Relaxed structures from a DFT study of interstitial O near the interface of Al2O3 on Al0.25Ga0.75N(0001)

They can include metastable forms and reference structures, such as a clean host or a free molecule. Learned potentials proposed many of the starting structures, and made any amorphous part.

A periodic cell (Al71Ga56H4N75O80, charge +2, net moment 2 μB), relaxed in r2SCAN:
286
Lattice="11.4785 0 0 -0.4415 11.47 0 -0.3357 -0.4538 23.5157" pbc="T T T"
N 3.477 0.904 0.027
N 5.572 3.195 0.032
N 0.311 1.693 0.145
N 8.702 2.41 0.146
N 2.521 4.044 0.079
N 10.931 4.811 0.101
N 7.832 5.507 0.072
N 0.789 10.101 0.055
N 4.705 6.3 0.204
N 6.915 8.601 0.192
N 3.944 9.335 0.248
N 6.534 0.166 0.304
N 1.725 7.105 0.273
N 10.032 7.857 0.331
N 9.107 10.93 0.333
Ga 2.126 2.23 0.599
Al 5.19 1.474 0.671
Ga 10.448 3.028 0.719
Ga 7.337 3.734 0.672
Ga 4.311 4.474 0.74
Ga 2.553 10.611 0.711
Ga 1.201 5.28 0.767
Ga 9.558 6.014 0.797
Ga 6.531 6.773 0.774
Al 3.48 7.581 0.834
Ga 0.342 8.367 0.844
Ga 10.947 11.35 0.784
Al 8.278 0.729 0.869
Ga 8.658 9.102 0.895
Al 5.659 9.842 0.852
N 5.173 1.401 2.641
N 2.07 2.245 2.573
N 10.482 2.991 2.69
N 7.376 3.735 2.69
N 4.301 4.491 2.723
N 1.213 5.336 2.739
N 6.511 6.806 2.739
N 3.39 7.566 2.731
N 2.548 10.676 2.704
N 10.948 11.384 2.746
N 8.234 0.69 2.757
N 9.597 6.028 2.761
N 0.385 8.331 2.796
N 8.716 9.101 2.819
N 5.651 9.898 2.752
Al 3.385 1 2.991
Al 6.501 0.183 3.325
Ga 0.324 1.721 3.288
Ga 8.71 2.485 3.337
Ga 5.624 3.194 3.3
Ga 2.52 4.017 3.275
Ga 7.821 5.511 3.343
Ga 4.746 6.286 3.336
Ga 3.868 9.366 3.336
Ga 10.93 4.764 3.357
Al 1.67 7.067 3.358
Ga 10.06 7.817 3.368
Ga 6.947 8.582 3.4
Ga 0.811 10.132 3.386
Ga 9.161 10.896 3.377
N 3.072 1.276 4.879
N 6.602 0.136 5.242
N 0.222 1.738 5.301
N 8.753 2.476 5.312
N 5.643 3.188 5.284
N 2.516 4.079 5.28
N 10.913 4.713 5.335
N 7.811 5.545 5.308
N 4.811 6.27 5.307
N 1.659 7.064 5.269
N 10.034 7.837 5.33
N 3.88 9.29 5.305
N 9.215 10.825 5.344
N 7.002 8.548 5.361
N 0.854 10.128 5.355
N 3.77 0.545 5.652
Ga 8.356 0.66 5.928
Ga 1.857 2.437 5.867
Al 10.437 2.989 5.947
Ga 7.42 3.757 5.918
Ga 4.328 4.487 5.891
Ga 1.175 5.328 5.949
Ga 9.594 6.034 5.918
Al 6.536 6.797 5.91
Ga 3.449 7.501 5.917
Ga 0.323 8.321 5.939
Al 8.742 9.079 5.931
Ga 5.657 9.834 5.928
Ga -0.068 -0.094 5.968
Ga 5.482 1.446 6.033
Al 2.557 10.337 6.059
N 4.269 4.46 7.833
N 6.537 6.795 7.801
N 8.767 9.095 7.83
N -0.019 -0.047 7.927
N 8.309 0.697 7.893
N 5.213 1.447 7.93
O 2.032 2.258 7.898
N 10.512 2.902 7.861
N 7.446 3.695 7.876
N 1.249 5.21 7.924
N 9.621 6.007 7.864
N 3.44 7.593 7.875
N 0.351 8.304 7.892
N 5.593 9.867 7.88
N 2.567 10.538 7.912
Ga 4.773 6.282 8.433
Al 8.752 2.444 8.484
Ga 5.654 3.256 8.496
Al 2.585 4.016 8.507
Ga 10.9 4.726 8.53
Ga 7.849 5.522 8.487
Ga 1.683 7.048 8.531
Ga 10.059 7.782 8.525
Ga 6.981 8.601 8.459
Al 3.897 9.317 8.532
Ga 9.212 10.87 8.52
Ga 6.56 0.151 8.568
Ga 3.508 0.809 8.554
Al 0.28 1.674 8.583
Ga 0.787 10.061 8.601
N 4.775 6.263 10.345
N 8.789 2.458 10.36
N 5.616 3.268 10.409
N 2.656 3.96 10.384
N 7.821 5.528 10.429
N 6.952 8.687 10.387
N 3.875 9.395 10.405
N 6.479 0.191 10.508
N 3.373 0.885 10.473
N 0.32 1.683 10.491
N 10.882 4.691 10.489
N 1.702 7.019 10.492
N 10.072 7.75 10.465
N 0.855 10.03 10.538
N 9.232 10.875 10.457
Ga 1.236 5.196 10.914
Ga 7.424 3.713 10.95
Al 4.393 4.555 11.017
Ga 6.512 6.853 10.987
Ga 3.503 7.577 11.011
Ga 8.759 9.096 11.027
Al 5.617 9.888 11.037
Ga 8.305 0.677 11.103
Ga 5.145 1.511 11.069
Ga 2.091 2.223 11.105
Al 10.464 2.93 11.072
Al 2.562 10.577 11.143
Ga -0.056 -0.2 11.226
Ga 9.545 6.007 11.203
Ga 0.342 8.238 11.183
H 8.361 0.666 12.631
O 1.193 4.991 12.732
O 6.608 7.34 12.742
O 7.343 3.343 12.766
O 4.755 4.763 12.762
O 3.885 7.466 12.8
O 9.081 8.95 12.839
O 5.351 9.901 12.763
O 4.722 2.027 12.857
O 10.413 2.97 12.884
O 2.604 10.789 12.918
O 1.87 2.423 12.995
O 9.01 6.097 13.019
O -0.239 10.726 13.011
O 0.247 7.864 13.063
Al 8.167 7.638 13.585
Al 5.695 3.383 13.651
Al 0.505 3.585 13.701
Al 5.333 8.284 13.731
Al 8.765 2.84 13.776
Al 4.003 6.021 13.831
Al 0.855 6.369 13.811
Al 4.174 10.732 13.86
Al 3.31 2.172 14.015
Al 10.58 9.178 13.989
Al 1.144 11.158 14.216
O 8.692 1.269 14.637
O -0.35 5.313 14.586
O 2.421 6.165 14.671
O 5.547 0.411 14.829
O 4.147 3.55 14.848
Al 9.347 5.691 14.815
O 6.976 8.558 14.771
O 5.117 6.768 14.938
O 4.246 9.3 14.885
O 3.097 0.686 15.008
O 9.63 7.593 14.99
O 0.441 0.799 15.082
O 6.695 2.912 15.098
O 9.038 3.942 15.072
O 0.751 9.64 15.128
O 9.476 10.188 15.138
Al 10.169 0.441 15.286
O 0.89 3.35 15.42
Al 7.049 1.085 15.458
O 7.539 5.852 15.52
Al 8.001 9.549 15.87
Al 6.525 7.23 16.035
Al 7.502 4.142 16.192
Al -0.101 4.744 16.345
Al 4.517 0.763 16.373
Al 2.363 6.366 16.438
O 7.265 11.016 16.434
Al 0.559 1.934 16.572
Al 4.348 3.875 16.596
Al 4.039 9.038 16.579
O 10.312 1.292 16.799
O 9.758 5.689 16.816
O 0.732 6.177 16.846
O 2.526 8.11 16.753
Al 0.996 9.114 16.785
Al 9.667 7.472 16.917
O 8.001 8.16 16.988
O 6.149 1.353 17.054
O 3.809 2.278 17.13
O 5.929 4.441 17.224
O 5.323 7.957 17.235
O 3.256 5.117 17.305
O 10.811 8.79 17.306
O 3.954 10.671 17.311
O -0.198 3.423 17.564
O 8.485 3.714 17.679
Al 7.156 0.305 17.956
O 1.52 1.341 18.014
Al 9.603 2.395 17.966
O 1.571 9.818 18.37
Al 9.076 5.258 18.564
O 8.48 1.123 18.669
Al 3.251 2.24 18.807
O 9.729 7.117 18.863
Al 5.886 4.56 19.045
Al 5.072 7.592 18.954
Al 10.273 9.223 18.975
Al 1.517 -0.077 19.109
O 5.897 10.716 19.106
O 2.103 3.601 19.245
Al 2.923 5.237 19.242
O 8.677 10.03 19.215
Al 4.085 10.58 19.224
O -0.635 10.934 19.185
Al 0.272 3.367 19.346
O 4.648 5.931 19.307
O 1.675 6.573 19.346
O 3.745 8.74 19.28
O 3.399 0.537 19.485
O 10.552 2.069 19.491
O 4.781 3.204 19.521
O 10.632 4.847 19.519
Al 1.944 8.375 19.525
Al 9.842 0.399 19.569
O 7.519 5.14 19.574
Al -0.185 6.586 19.7
Al 7.104 9.612 19.73
O 6.501 8.016 19.814
O 0.113 8.444 19.958
O 1.576 -0.336 21.025
O 6.69 1.981 21.216
O 0.527 3.526 21.225
O 3.033 5.073 21.165
O 3.982 10.542 21.204
O 9.286 0.535 21.298
O 2.041 8.592 21.349
O 3.398 2.216 21.433
Al 5.213 2.861 21.387
O 5.783 4.681 21.423
Al 3.179 0.388 21.526
O 8.909 3.77 21.47
Al 7.576 5.055 21.5
O 10.816 6.303 21.465
O 7.222 9.685 21.505
O 8.012 6.847 21.614
O 4.822 7.565 21.602
O 10.01 9.205 21.626
Al 0.46 9.521 21.611
Al 2.23 3.582 21.704
Al 10.571 4.476 21.684
Al 8.311 2.04 21.754
Al 4.464 5.822 21.843
Al 6.62 7.998 21.752
Al 3.668 8.925 21.889
Al 9.621 7.469 22.014
Al 8.736 10.401 22.024
H -0.083 1.2 22.64
H 6.242 -0.325 22.794
H 1.357 6.683 22.767

A periodic cell (Al71Ga56H4N75O80, charge +1, net moment 1 μB), relaxed in r2SCAN:
286
Lattice="11.4785 0 0 -0.4415 11.47 0 -0.3357 -0.4538 23.5157" pbc="T T T"
N 3.489 0.879 0.018
N 5.58 3.178 0.034
N 0.783 10.081 0.04
N 2.528 4.002 0.116
N 10.942 4.792 0.109
N 7.839 5.493 0.066
N 0.35 1.681 0.195
N 8.72 2.395 0.153
N 4.714 6.282 0.198
N 6.92 8.591 0.186
N 3.956 9.312 0.233
N 6.54 0.157 0.307
N 1.732 7.079 0.266
N 10.032 7.84 0.323
N 9.113 10.92 0.333
Al 5.186 1.456 0.693
Ga 2.174 2.184 0.691
Ga 10.469 3.007 0.745
Ga 7.349 3.719 0.677
Ga 2.555 10.584 0.698
Ga 4.324 4.46 0.754
Ga 1.212 5.255 0.787
Ga 9.565 5.998 0.8
Ga 6.538 6.762 0.774
Al 3.486 7.562 0.829
Ga 0.346 8.344 0.835
Ga 10.955 11.336 0.798
Al 8.281 0.716 0.881
Ga 8.663 9.09 0.897
Al 5.663 9.833 0.852
N 5.178 1.394 2.646
N 2.533 10.601 2.643
N 2.151 2.175 2.694
N 10.513 2.967 2.711
N 7.397 3.727 2.684
N 4.314 4.484 2.724
N 1.227 5.305 2.747
N 6.519 6.802 2.736
N 3.393 7.537 2.72
N 5.652 9.896 2.749
N 8.231 0.681 2.768
N 9.605 6.011 2.759
N 0.379 8.296 2.779
N 8.719 9.095 2.818
N 10.95 11.377 2.755
Al 3.437 0.874 3.141
Al 6.488 0.186 3.344
Ga 0.368 1.701 3.342
Ga 8.728 2.476 3.348
Ga 5.639 3.192 3.301
Ga 2.543 3.995 3.314
Ga 7.827 5.505 3.348
Ga 4.753 6.277 3.343
Ga 3.865 9.337 3.327
Ga 10.941 4.75 3.372
Al 1.673 7.046 3.359
Ga 10.058 7.803 3.37
Ga 6.947 8.583 3.404
Ga 0.799 10.098 3.375
Ga 9.161 10.893 3.388
N 3.327 0.449 4.973
N 6.503 0.197 5.26
N 0.315 1.748 5.337
N 8.777 2.48 5.318
N 5.687 3.265 5.267
N 2.523 4.103 5.286
N 10.917 4.715 5.345
N 7.818 5.567 5.307
N 4.814 6.291 5.308
N 1.652 7.066 5.266
N 10.013 7.834 5.328
N 3.871 9.281 5.288
N 0.772 10.078 5.333
N 6.99 8.576 5.361
N 9.185 10.851 5.35
Ga 8.301 0.679 5.933
Ga 7.447 3.776 5.92
Ga 4.332 4.509 5.894
Ga 9.595 6.037 5.924
Al 6.535 6.817 5.91
Ga 3.442 7.514 5.92
Ga 0.303 8.305 5.942
Al 8.734 9.094 5.931
Ga 5.625 9.865 5.923
Al 2.511 10.38 5.931
Ga -0.073 -0.081 5.968
Ga 5.373 1.557 6.038
Ga 1.958 2.45 5.975
Al 10.476 2.978 5.955
Ga 1.182 5.331 5.953
N 3.433 1.31 6.053
N 4.263 4.467 7.84
N 6.538 6.807 7.802
N 8.768 9.107 7.83
N 2.569 10.507 7.817
N -0.014 -0.024 7.928
N 8.322 0.708 7.894
N 10.499 2.92 7.869
N 7.457 3.72 7.877
N 1.244 5.243 7.933
N 9.622 6.023 7.869
N 3.442 7.591 7.875
N 0.342 8.312 7.892
N 5.597 9.877 7.874
N 5.292 1.471 7.96
O 1.937 2.376 8.024
Ga 3.493 0.839 8.327
Ga 4.773 6.289 8.432
Al 8.749 2.459 8.481
Ga 5.665 3.277 8.502
Al 2.573 4.054 8.541
Ga 10.901 4.739 8.529
Ga 7.853 5.538 8.487
Ga 1.679 7.069 8.529
Ga 10.058 7.797 8.526
Ga 6.977 8.617 8.451
Al 3.886 9.334 8.493
Ga 9.221 10.885 8.512
Ga 6.572 0.164 8.562
Al 0.272 1.704 8.601
Ga 0.808 10.079 8.561
N 4.776 6.28 10.348
N 3.365 0.902 10.363
N 8.785 2.472 10.361
N 5.618 3.294 10.415
N 2.66 3.994 10.414
N 7.823 5.544 10.431
N 6.951 8.699 10.383
N 3.873 9.412 10.377
N 6.485 0.199 10.507
N 0.305 1.692 10.509
N 10.881 4.704 10.495
N 1.7 7.037 10.496
N 10.072 7.765 10.468
N 0.857 10.048 10.51
N 9.23 10.886 10.453
Ga 7.423 3.726 10.95
Ga 1.233 5.214 10.923
Ga 5.12 1.516 11
Al 4.394 4.574 11.026
Ga 6.512 6.869 10.979
Ga 3.502 7.602 10.997
Ga 8.756 9.11 11.019
Al 5.611 9.902 11.019
Ga 8.302 0.689 11.098
Ga 2.103 2.222 11.059
Al 10.46 2.941 11.075
Al 2.567 10.618 11.082
Ga -0.053 -0.188 11.208
Ga 9.546 6.021 11.199
Ga 0.347 8.263 11.171
H 8.38 0.688 12.626
O 1.181 4.991 12.741
O 6.603 7.348 12.739
O 4.725 2.02 12.825
O 7.347 3.356 12.768
O 4.754 4.771 12.775
O 3.879 7.481 12.793
O 9.074 8.959 12.836
O 5.345 9.906 12.75
O 10.414 2.978 12.89
O 2.605 10.816 12.873
O 1.876 2.414 12.977
O 9.006 6.106 13.02
O -0.238 10.72 12.998
O 0.242 7.87 13.06
Al 5.693 3.372 13.636
Al 8.162 7.646 13.577
Al 0.523 3.563 13.684
Al 5.328 8.299 13.719
Al 8.767 2.845 13.774
Al 3.998 6.04 13.822
Al 0.846 6.373 13.809
Al 4.165 10.747 13.838
Al 3.321 2.152 13.982
Al 10.579 9.183 13.973
Al 1.146 11.157 14.191
O 8.697 1.275 14.639
O -0.357 5.34 14.602
O 2.417 6.17 14.67
O 5.553 0.412 14.818
O 4.151 3.516 14.842
Al 9.341 5.699 14.811
O 6.972 8.565 14.769
O 5.11 6.783 14.934
O 4.235 9.315 14.871
O 3.107 0.668 14.985
O 9.615 7.599 14.993
O 0.447 0.803 15.065
O 6.697 2.909 15.092
O 9.037 3.949 15.071
O 0.757 9.647 15.123
O 9.482 10.191 15.133
Al 10.175 0.443 15.275
O 0.881 3.351 15.412
Al 7.052 1.085 15.452
O 7.531 5.852 15.527
Al 8.007 9.548 15.863
Al 6.52 7.235 16.027
Al 7.501 4.138 16.19
Al -0.107 4.741 16.34
Al 4.52 0.754 16.362
Al 2.361 6.355 16.438
O 7.269 11.014 16.427
Al 0.562 1.929 16.564
Al 4.349 3.858 16.585
Al 4.035 9.033 16.563
O 2.522 8.103 16.747
O 10.32 1.279 16.795
O 9.753 5.691 16.824
Al 0.997 9.117 16.779
O 0.739 6.154 16.875
Al 9.659 7.473 16.917
O 6.151 1.345 17.049
O 7.996 8.166 16.99
O 3.81 2.263 17.127
O 5.929 4.423 17.224
O 5.317 7.954 17.231
O 3.267 5.108 17.295
O 10.813 8.783 17.304
O 3.956 10.664 17.305
O -0.201 3.412 17.557
O 8.489 3.704 17.674
Al 7.16 0.298 17.95
O 1.518 1.325 18.002
Al 9.611 2.386 17.96
O 1.574 9.81 18.367
Al 9.078 5.248 18.561
O 8.485 1.115 18.665
Al 3.258 2.229 18.806
O 9.729 7.119 18.869
Al 5.888 4.543 19.046
Al 5.071 7.581 18.95
Al 10.271 9.207 18.979
Al 1.519 -0.085 19.107
O 5.899 10.71 19.099
O 2.104 3.589 19.22
Al 2.925 5.219 19.244
O 8.677 10.025 19.205
Al 4.085 10.572 19.219
O -0.633 10.92 19.187
Al 0.277 3.361 19.341
O 4.648 5.916 19.305
O 3.747 8.73 19.276
O 1.686 6.561 19.356
O 3.399 0.527 19.479
O 10.56 2.06 19.488
O 4.786 3.186 19.522
O 10.639 4.84 19.507
Al 1.948 8.365 19.523
Al 9.846 0.39 19.568
O 7.524 5.125 19.572
Al -0.18 6.574 19.697
Al 7.105 9.604 19.724
O 6.503 8.008 19.805
O 0.12 8.431 19.954
O 1.579 -0.346 21.022
O 6.704 1.975 21.221
O 0.54 3.52 21.224
O 3.037 5.04 21.174
O 3.985 10.529 21.195
O 9.292 0.523 21.297
O 2.046 8.584 21.344
O 3.402 2.202 21.434
Al 5.221 2.845 21.399
O 5.789 4.665 21.416
Al 3.181 0.374 21.536
O 8.922 3.759 21.47
Al 7.582 5.04 21.504
O 10.817 6.288 21.462
O 7.224 9.674 21.498
O 8.012 6.833 21.605
O 4.827 7.545 21.589
O 10.004 9.19 21.61
Al 0.461 9.509 21.608
Al 2.235 3.554 21.742
Al 10.582 4.461 21.699
Al 6.623 7.986 21.75
Al 8.325 2.029 21.765
Al 4.468 5.803 21.843
Al 3.675 8.91 21.882
Al 9.62 7.454 22.009
Al 8.738 10.39 22.026
H 0 1.204 22.688
H 6.244 -0.325 22.797
H 1.36 6.648 22.76

A periodic cell (Al71Ga56H4N75O80, charge +1, net moment 1 μB), relaxed in r2SCAN:
286
Lattice="11.4785 0 0 -0.4415 11.47 0 -0.3357 -0.4538 23.5157" pbc="T T T"
N 3.498 0.88 0.015
N 5.573 3.178 0.038
N 8.706 2.399 0.13
N 2.528 3.998 0.119
N 10.944 4.812 0.089
N 7.839 5.499 0.062
N 0.807 10.085 0.06
N 0.354 1.686 0.197
N 4.711 6.288 0.203
N 6.924 8.594 0.188
N 6.542 0.16 0.314
N 1.735 7.076 0.278
N 10.039 7.851 0.325
N 3.95 9.324 0.254
N 9.117 10.924 0.326
Al 5.185 1.456 0.713
Ga 2.194 2.176 0.695
Ga 10.451 3.03 0.695
Ga 7.341 3.725 0.67
Ga 2.57 10.615 0.749
Ga 4.32 4.464 0.758
Ga 1.212 5.249 0.789
Ga 9.564 6.009 0.794
Ga 6.537 6.766 0.774
Al 3.486 7.569 0.84
Ga 0.355 8.346 0.844
Ga 10.96 11.328 0.783
Al 8.288 0.722 0.871
Ga 8.667 9.098 0.897
Al 5.667 9.835 0.855
N 10.473 3.009 2.64
N 5.19 1.389 2.664
N 2.169 2.155 2.696
N 7.379 3.74 2.676
N 4.303 4.488 2.73
N 6.516 6.806 2.735
N 3.394 7.553 2.733
N 5.663 9.892 2.747
N 2.56 10.655 2.721
N 10.963 11.366 2.741
N 8.255 0.686 2.758
N 1.232 5.289 2.757
N 9.597 6.032 2.754
N 0.395 8.295 2.791
N 8.727 9.106 2.821
Ga 0.338 1.732 3.187
Al 6.522 0.178 3.331
Al 3.472 0.91 3.304
Ga 8.712 2.492 3.331
Ga 5.631 3.194 3.305
Ga 2.541 3.967 3.327
Ga 7.822 5.51 3.347
Ga 4.75 6.282 3.342
Ga 3.878 9.351 3.343
Ga 10.927 4.764 3.357
Al 1.682 7.029 3.368
Ga 10.065 7.816 3.374
Ga 6.955 8.582 3.399
Ga 0.818 10.1 3.384
Ga 9.181 10.903 3.393
N -0.02 2.044 5.057
N 6.574 0.156 5.239
N 3.524 0.834 5.237
N 8.669 2.512 5.299
N 5.609 3.213 5.275
N 2.539 3.941 5.316
N 10.883 4.799 5.328
N 7.793 5.56 5.31
N 4.794 6.309 5.308
N 1.68 6.982 5.273
N 10.034 7.87 5.334
N 3.86 9.361 5.303
N 0.876 10.037 5.336
N 6.995 8.563 5.357
N 9.214 10.851 5.362
Ga 8.318 0.692 5.936
Ga 5.268 1.409 5.896
Ga 2.385 2.159 5.941
Ga 7.346 3.768 5.922
Ga 4.322 4.523 5.891
Ga 9.568 6.089 5.928
Al 6.522 6.816 5.91
Ga 3.431 7.563 5.917
Ga 0.367 8.254 5.939
Al 8.726 9.094 5.939
Ga 5.646 9.858 5.918
Al 2.579 10.593 5.926
Al 10.288 3.147 5.956
Ga 1.198 5.222 5.958
N 0.65 1.472 6.116
Ga -0.496 11.122 6.101
N 10.438 2.956 7.838
N 4.269 4.487 7.835
N 6.527 6.805 7.799
N 8.745 9.091 7.837
N 2.565 10.604 7.835
N 8.299 0.704 7.896
N 5.175 1.442 7.854
N 7.421 3.706 7.877
N 1.25 5.18 7.933
N 9.605 6.024 7.871
N 3.429 7.608 7.873
N 0.358 8.274 7.892
N 5.586 9.872 7.869
O 2.189 2.262 8.028
N -0.509 11.291 8.024
Al 0.304 1.666 8.286
Ga 4.765 6.298 8.429
Ga 6.526 0.179 8.52
Al 8.725 2.453 8.486
Ga 5.631 3.237 8.464
Al 2.604 4.013 8.535
Ga 10.887 4.736 8.532
Ga 7.833 5.527 8.484
Ga 1.684 7.023 8.524
Ga 10.054 7.794 8.528
Ga 6.961 8.607 8.456
Al 3.867 9.354 8.483
Ga 3.507 0.828 8.593
Ga 0.829 10.028 8.605
Ga 9.167 10.857 8.565
N 4.772 6.269 10.343
N 0.317 1.682 10.384
N 8.772 2.459 10.36
N 5.606 3.263 10.391
N 2.662 3.973 10.409
N 7.814 5.532 10.428
N 6.941 8.689 10.387
N 3.861 9.403 10.376
N 6.459 0.198 10.476
N 3.379 0.875 10.507
N 10.877 4.695 10.489
N 1.698 7.014 10.492
N 10.065 7.756 10.47
N 0.869 10.018 10.542
N 9.199 10.879 10.495
Ga 7.411 3.714 10.94
Ga 1.233 5.191 10.916
Al 10.477 2.908 11.018
Al 4.393 4.557 11.012
Ga 6.507 6.857 10.981
Ga 3.499 7.585 10.993
Ga 8.747 9.097 11.036
Al 5.602 9.896 11.006
Ga 8.273 0.685 11.1
Ga 5.139 1.513 11.071
Ga 2.061 2.214 11.053
Ga -0.048 -0.175 11.168
Ga 9.54 6.004 11.195
Ga 0.342 8.237 11.179
Al 2.564 10.575 11.151
H 8.263 0.703 12.63
O 1.18 4.983 12.736
O 6.611 7.335 12.741
O 5.346 9.895 12.742
O 7.34 3.359 12.765
O 4.759 4.766 12.759
O 3.883 7.468 12.79
O 9.077 8.947 12.846
O 4.734 2.03 12.865
O 10.419 2.952 12.853
O 2.607 10.777 12.93
O 1.864 2.408 12.974
O 9.01 6.094 13.017
O -0.235 10.734 12.984
O 0.243 7.864 13.065
Al 5.695 3.39 13.647
Al 8.169 7.632 13.584
Al 8.776 2.836 13.747
Al 0.511 3.555 13.676
Al 5.334 8.278 13.716
Al 3.996 6.021 13.822
Al 0.844 6.363 13.807
Al 4.182 10.721 13.85
Al 3.308 2.176 13.997
Al 10.585 9.195 13.964
Al 1.143 11.163 14.195
O 8.692 1.274 14.633
O -0.359 5.324 14.595
O 2.414 6.167 14.667
O 5.547 0.399 14.825
O 4.136 3.558 14.842
Al 9.341 5.686 14.809
O 6.973 8.553 14.769
O 5.113 6.763 14.931
O 4.254 9.293 14.879
O 3.091 0.702 15.007
O 9.612 7.585 14.995
O 0.436 0.801 15.066
O 6.679 2.909 15.101
O 9.032 3.934 15.056
O 0.75 9.65 15.121
O 9.48 10.187 15.13
Al 10.167 0.44 15.274
Al 7.047 1.084 15.449
O 0.88 3.344 15.405
O 7.533 5.843 15.523
Al 8.006 9.54 15.861
Al 6.52 7.224 16.027
Al 7.502 4.132 16.188
Al -0.104 4.735 16.337
Al 4.512 0.759 16.363
Al 2.36 6.358 16.436
O 7.271 11.01 16.423
Al 0.56 1.925 16.56
Al 4.35 3.872 16.589
Al 4.037 9.029 16.571
O 2.519 8.106 16.742
O 10.316 1.278 16.795
O 9.754 5.68 16.819
Al 0.995 9.119 16.776
O 0.736 6.153 16.867
Al 9.66 7.465 16.912
O 6.149 1.341 17.049
O 7.996 8.159 16.99
O 3.816 2.276 17.129
O 5.931 4.432 17.229
O 5.317 7.944 17.231
O 3.267 5.119 17.302
O 10.813 8.779 17.3
O 3.954 10.664 17.303
O -0.2 3.411 17.555
O 8.488 3.701 17.673
Al 7.16 0.294 17.946
O 1.521 1.328 18.001
Al 9.609 2.384 17.959
O 1.573 9.812 18.365
Al 9.079 5.246 18.56
O 8.484 1.112 18.663
Al 3.261 2.234 18.806
O 9.732 7.11 18.862
Al 5.07 7.58 18.952
Al 10.28 9.213 18.972
Al 1.523 -0.083 19.105
Al 5.887 4.548 19.05
O 5.901 10.704 19.096
O 2.104 3.592 19.219
Al 2.924 5.221 19.247
O 8.683 10.019 19.209
Al 4.087 10.571 19.219
O -0.63 10.925 19.181
Al 0.28 3.357 19.339
O 4.647 5.919 19.316
O 3.745 8.731 19.267
O 1.685 6.563 19.354
O 3.402 0.529 19.478
O 10.558 2.061 19.486
O 4.781 3.194 19.525
O 10.64 4.836 19.515
Al 1.948 8.367 19.522
Al 9.847 0.39 19.564
O 7.524 5.129 19.572
Al -0.178 6.577 19.692
Al 7.109 9.6 19.722
O 6.5 8.006 19.81
O 0.121 8.434 19.951
O 1.582 -0.346 21.023
O 6.693 1.977 21.206
O 0.54 3.516 21.222
O 3.034 5.042 21.178
O 3.986 10.527 21.196
O 9.289 0.525 21.289
O 2.048 8.582 21.346
O 3.399 2.203 21.433
Al 5.214 2.849 21.4
O 5.788 4.67 21.42
Al 3.185 0.374 21.539
O 8.919 3.762 21.463
Al 7.583 5.047 21.503
O 10.822 6.298 21.456
O 7.23 9.674 21.497
O 8.019 6.841 21.606
O 4.823 7.555 21.601
O 10.021 9.199 21.62
Al 0.473 9.512 21.619
Al 8.315 2.031 21.746
Al 2.232 3.554 21.745
Al 10.582 4.471 21.678
Al 4.465 5.809 21.845
Al 6.624 7.989 21.752
Al 3.671 8.917 21.9
Al 9.627 7.462 22.01
Al 8.743 10.394 22.02
H 0.021 1.204 22.689
H 6.238 -0.316 22.803
H 1.364 6.643 22.772
